First-principles data

Within SOGGA, a neutral Ag vacancy in intermetallic La$_{3}$RhAg$_{2}$In$_{3}$ in P31m, trigonal (27-atom cell, from the pure elements) (remark: doubtful: it includes the strain energy of another functional's geometry) is found to have a formation energy of 1.06 eV.

A Fe dopant on a Si site in Mg$_{2}$GeSiN$_{4}$ in Pmn2$_{1}$, orthorhombic (1 in 4) was studied in LDA (remark: doubtful: it includes the strain energy of another functional's geometry), where its substitution energy equals 4.93 eV.

A neutral Cd-on-Mg antisite defect in magnesium cadmium oxide MgCdO$_{2}$ in Pmmn, orthorhombic (32-atom cell, from the pure elements) was studied in SevenNet-l3i5+D3(BJ) (machine-learned potential), where its formation energy equals 3.71 eV.

the (11$\bar{2}$0) intermetallic Co$_{3}$Ni$_{2}$ surface in R$\bar{3}$m, rhombohedral (3.7 Å film) was studied in PBEsol, where its net magnetic moment equals 1.36 μB per atom.

A 2D form of aluminum indium selenide AlIn$_{2}$Se$_{3}$ in P1, triclinic (1 layer) was studied in HSE06+D3, where its electron affinity equals 3.69 eV.

Within rev-vdW-DF2, Sr$_{2}$Rh$_{2}$GeSi in P4mm, tetragonal is found to have a density of states within about 0.4 eV of the Fermi level of 0.524 states/eV per atom.

intermetallic RuCu$_{4}$Ni$_{4}$ in I4/mmm, tetragonal was studied in PBEsol, where its density of states within about 0.4 eV of the Fermi level equals 1.141 states/eV per atom, its spin polarisation near the Fermi level equals -34.74 %, its shear modulus (Hill average) equals 77.76 GPa, its Young's modulus (Hill average) equals 207.3 GPa, its elastic constant C11 equals 340.6 GPa and its elastic constant C12 equals 110.2 GPa.

Within MS0, the (010) facet of rubidium palladium oxide Rb$_{2}$PdO$_{2}$ in Immm, orthorhombic (6.1 Å film) is found to have an electron affinity of 0.62 eV.

Within HISS, V (vanadium) in Im$\bar{3}$m, cubic is found to have a density of states within about 0.4 eV of the Fermi level of 1.230 states/eV per atom.

The (001) surface of SrNiO3 in Pnma (8.0 Å film) was studied in PBEsol, where its density of states within about 0.2 eV of the Fermi level equals 0.854 states/eV per atom, its spin polarisation near the Fermi level equals -68.02 % and its largest spin moment on one atom equals 0.371 μB.

Within r2SCAN+rVV10, a neutral Ba vacancy (site 2 of 2) in barium yttrium hafnium oxide Ba$_{3}$YHf$_{2}$O$_{9}$ in P$\bar{3}$m1, trigonal (30-atom cell, from the pure elements) is found to have a formation energy of 10.28 eV.

A neutral Mo vacancy (next to 5 S and 1 Te) in a sheet of Mo$_{3}$S$_{5}$Te (27-atom cell) was studied in LDA (remark: doubtful), where its net spin moment of the cell equals 0.002 μB.